First-principles data

hydroxylated α-Al$_2$O$_3$(0001) (15.3 bridging OH/nm²), Cl atom (in Cl3Ta; bonded to Ta) of the adsorbed product of the step O-H* + O-TaCl4* → (O)2TaCl3* + HCl (earlier: TaCl5 binds at O-H and loses Cl as HCl), surface coverage 0.73 nm⁻²; r²SCAN ΔSCF on r²SCAN+rVV10 geometries (remark: not checked against measurements; the product may have lower forms); Cl 2p3/2 BE shift from the 5-atom average of Cl bonded to Ta in gas-phase TaCl$_5$: -2.72 eV; initial-state effect on the chlorine 2p3/2 binding-energy shift with respect to Cl bound to Ta in gas-phase TaCl$_5$, an average over 5 such atoms: -1.99 eV; ΔE$_{FS}$(Cl 2p3/2) relative to the mean over 5 Cl atoms bonded to Ta in gaseous TaCl$_5$: -0.73 eV
the reaction Ta(CH3OH)(CH3O)3N* → Ta(CH3O)3N* + CH3OH* on N-terminated ε-TaN(10-11); r²SCAN+rVV10//rev-vdW-DF2 (remark: the same calculation in rev-vdW-DF2 missed its lab check); transition-state energy relative to the adsorbed reactant: 0.36 eV
aqueous conversion of [Ti(C6H4O2)2(OH)2]²⁻ (distorted octahedral, singlet, ligand bound by 4 phenolic O) to [Ti(C6H4O2)(C6H5O2)(OH)3]²⁻ (octahedral, singlet, ligand bound by 3 phenolic O, protonated at phenolic O), balanced by liquid water; ligand, in any protonation state: catecholate; LC-ωPBE-D3(BJ)/SMD//B3LYP-D4 with no outer waters (remark: not checked against measurements); standard Gibbs free energy change at 25 °C: 30.3 kJ mol⁻¹
a-GaZnO (Ga:Zn = 1:1), Zn atom (bonded to 4 O; to 5 O without the defect; 1.90 Å from the defect) at an O vacancy (charge 0; the missing O was bonded to 1 Ga and 2 Zn; nearest metals Zn at 1.4 Å, Ga at 1.7 Å, Zn at 1.9 Å, Ga at 3.1 Å and Ga at 3.4 Å); r²SCAN (remark: such values missed their lab check; a learned potential made the glass); ⁶⁷Zn NMR quadrupolar coupling parameter C_Q: -10.8 MHz; EFG asymmetry parameter η: 0.66
the gas-phase ligand exchange WCl5 + GeH4 → WHCl4 + GeH3Cl; transition-state theory with Eckart tunneling on CCSD(T)//ωB97X-D3(BJ) (remark: not checked against measurements; strong spin-orbit coupling is left out; its basis overbinds saddles with such heavy atoms, so the barrier is probably too low); log10 k$_{HPL}$ at 100 °C (k in cm³/molecule/s): -23.4; log10 k$_{HPL}$ at 200 °C (k in cm³/molecule/s): -21.2; log10 k$_{HPL}$ at 300 °C (k in cm³/molecule/s): -19.8; log10 k$_{HPL}$ at 400 °C (k in cm³/molecule/s): -18.7
NH$_2$-functionalized α-cristobalite SiO$_2$(101) (4.9 groups/nm²), surface N atom (bonded to 2 H, and to O of the adsorbate; accepting an H bond from N, donating an H bond to N; 0.4 Å above the adsorbate-free surface's top heavy atom) beside reacted atomic O (turned into H2NO (with NH2 from the slab, on Si)), surface coverage 0.61 nm⁻²; HSE06 ΔSCF on r²SCAN+rVV10 geometries (remark: its lab check passed, but had no case like this; one of several forms of this termination; the surface is metastable, as it has a lower form; other products may be lower); N 1s binding energy (referenced to the vacuum level of the adsorbate-free surface, calibrated to one measured line): 404.98 eV
zinc-blende BP, arsenic atom occupying a boron lattice site, defect charge of +2; r²SCAN + T-matrix (remark: not checked against measurements); lowest resonance frequency in phonon scattering from the phase shifts, including broad resonances: 5.2 THz
hydroxyl-terminated hexagonal La$_2$O$_3$(0001) with a surface OH density of 10.0 nm⁻², O atom (in C2H6AlO; bonded to H and Al, and to La of the surface; accepting 2 H bonds from O) of the adsorbed product of the step O-AlEt2* + H2O → O-AlEt(OH)* + C2H6 (earlier: AlEt3 monomer binds at O-H and loses Et as C2H6), surface coverage 0.83 nm⁻²; PBEsol ΔSCF on r²SCAN+rVV10 geometries (remark: its lab check passed, but had no case like this; one of several forms of this termination; the surface is metastable, as it has a lower form; the product may have lower forms; a little less sure, as it converged slowly); O 1s binding energy (referenced to the vacuum level of the adsorbate-free surface, calibrated to one measured line): 535.92 eV
amorphous InGaZnO4 (cooled at 3 K/ps), O atom (of a hydroxyl; neighbours In at 2.14 Å (which has 5 O), In at 2.25 Å (5 O); H at 0.979 Å; 0.98 Å from the defect) at interstitial H (charge +1; as a hydroxyl; nearest metals In at 2.6 Å, In at 2.6 Å, In at 2.6 Å, Zn at 2.7 Å and Zn at 3.0 Å); LAK ΔSCF on r²SCAN geometries (remark: a learned potential made the glass; without the cell's charged background, about 0.2 eV higher per unit of positive charge); O 1s XPS binding energy shift vs. the mean over O atoms in the defect-free film: 1.12 eV
bare Ni(111) surface, ordered monolayer of the phosphonic acid C12H24F3O3P (R-PO(OH)2 → RPO3H* + ½ H2, R = 12,12,12-trifluorododecyl), 3.21 molecules per square nanometre, with 1 in the computational cell; r²SCAN+rVV10 on rev-vdW-DF2 geometries (remark: not checked against measurements; uncertain by about 0.2 μB); FM slab spin moment difference, coated minus uncoated: 0.3 μB per molecule
amorphous In-Ga-Zn-O (In:Ga:Zn = 3:2:1), 12 non-hydroxyl O atoms (those within 4 Å of the defect) at interstitial H (charge -1; as a hydroxyl; nearest metals In at 2.6 Å, In at 2.6 Å, Ga at 2.7 Å, In at 2.7 Å and Ga at 3.0 Å); r²SCAN (remark: not checked against measurements; a learned potential made the glass; it may ionize in a larger cell; metals trap two of the electrons, and in HSE06 such forms are almost never as stable as charge +1; without the cell's charged background, about 0.2 eV higher per unit of positive charge); mean initial-state ΔE$_B$(O 1s) relative to the same atoms with no defect: -0.02 eV
Ni2Al3 (P-3m1), Ta on Ni's site, rich limits set by the pure elements or spontaneous vacancies, ignoring other compounds; r²SCAN (remark: not checked against measurements; may not be converged with the cell's size); heat of solution of bulk tantalum at the Ni-rich limit: 4.12 eV; heat of solution of bulk tantalum at the Al-rich limit: 2.53 eV
W(CO)$_6$ adsorbate on the clean (111) surface of palladium, molecular adsorption, coverage 0.95 nm⁻²; r²SCAN+rVV10 (remark: at best metastable, as a reacted form is lower in r2SCAN+rVV10); slab deformation energy: 0.23 eV; adsorbate strain energy (distortion/interaction analysis): 2.64 eV; E$_{int}$ between the deformed adsorbate and surface: -5.64 eV; E$_{ads}$,nl (nonlocal dispersion part of the adsorption energy): -0.98 eV
Ge (Fd$\bar{3}$m, #227), ordered In-for-Ge substitution (1 per 16 Ge sites), Ge$_{15}$In (F$\bar{4}$3m), uncharged cell, pure shear stress on (111) along [11$\bar{2}$], other stresses zero; PBEsol; true (Cauchy) shear stress when sheared by 21%: 4.12 GPa; true (Cauchy) shear stress when sheared by 24.5%: 4.13 GPa; true (Cauchy) shear stress when sheared by 28%: 3.98 GPa
amorphous In-Ga-Zn-O (In:Ga:Zn = 1:1:2), O atom (neighbours Ga at 1.83 Å (which has 3 O), Zn at 1.95 Å (4 O), Zn at 2.09 Å (4 O), In at 2.39 Å (5 O); 2.63 Å from the defect) at an O vacancy with one H 4.0 Å away (charge 0; as H on metal; the missing O was bonded to 2 In and 2 Zn; the metals nearest to the vacant site are Ga at 1.8 Å, In at 2.0 Å, Zn at 2.1 Å, Zn at 2.8 Å and Zn at 3.3 Å); r²SCAN (remark: not checked against measurements; a learned potential made the glass; this form is never the stable one in HSE06); A$_{iso}$(¹⁷O): -68.0 MHz; oxygen-17 principal hyperfine parameter A of smallest magnitude: -48.0 MHz; principal ¹⁷O hyperfine coupling constant of intermediate magnitude: -48.0 MHz; largest-magnitude principal component of the oxygen-17 hyperfine interaction: -107 MHz
amorphous In-Ga-Zn-O (In:Ga:Zn = 2:1:2), O atom (bonded to 2 In and 2 Ga; 3.38 Å from the defect) at an O vacancy (charge 0; the missing O was bonded to 2 In and 1 Zn; nearest metals In at 1.9 Å, Zn at 2.3 Å, Zn at 2.6 Å, In at 2.7 Å and Zn at 3.2 Å); r²SCAN (remark: such values missed their lab check; a learned potential made the glass; it may ionize in a larger cell); C_Q(¹⁷O): 3.66 MHz; EFG asymmetry parameter η: 0.18